Formula	Space group	Case	Functional	Remark	Static ε$_{r}$	experiment
2H-ScCuO$_{2}$	-	-1% uniaxial strain along [0001]	r²SCAN	-	12.4	-
orthorhombic K$_{4}$Br$_{2}$IClF$_{4}$	Amm2	-	r²SCAN	-	7.2	-
triclinic BaCaGe$_{4}$O$_{10}$	P1	-	PBEsol	-	13.0	-
alpha-PbO2-type titanium dioxide	-	+2.4% uniaxial strain along [010]	r²SCAN+D3(BJ)-ATM	-	60.1	unstrained TiO2 (rutile, P42/mnm): static permittivity 96
rhombohedral KInO$_{2}$	R$\bar{3}$m	-	r²SCAN+D4	-	9.6	-
monoclinic GaAl$_{5}$P$_{5}$As	Cm	at 1 GPa	PBEsol	-	11.0	-
tetragonal MgZn$_{4}$Te$_{4}$S	I$\bar{4}$	-	PBEsol	-	10.7	-
zinc-blende ZnS	-	-	r²SCAN	-	8.5	static permittivity 8.3 (sphalerite, mineral)
tetragonal RbNaTe	P4/nmm	-	PBEsol	-	8.5	-
rhombohedral Ba$_{4}$N$_{2}$HBr	R$\bar{3}$m	-	PBEsol	doubtful	87.4	-
tetragonal LaGe$_{2}$TaO$_{8}$	I$\bar{4}$	-	PBEsol	-	37.9	-
Li4PoTe	P4/mmm	-	PBEsol	-	8.8	-